Computed values

crystal & symmetry & system & theory & remark & result \\
\hline
rhombohedral bismuth(11$\bar{2}$0) surface & R$\bar{3}$m & 9.2 Å thick layer & r2SCAN+rVV10 & doubtful & near-Fermi-level density of states (DOS, window half-width ≈ 0.2 eV) 0.197 states/eV per atom \\
Ti8Si7Ge & C2/m & neutral Ti vacancy (site 3 of 3), 32-atom cell, from the pure elements & r2SCAN & doubtful: it includes the strain energy of another functional's geometry & ΔE$_{f}$ 1.48 eV \\
ordered Hf$_{0.25}$Ti$_{0.75}$O$_{2}$ & Cmmm & - & WC & - & average volume per atom 10.9 Å^3/atom \\
ordered Hf$_{0.5}$Zr$_{0.5}$SeTe & C2/m & - & rev-vdW-DF2 & - & formation energy -1.11 eV atom⁻¹ \\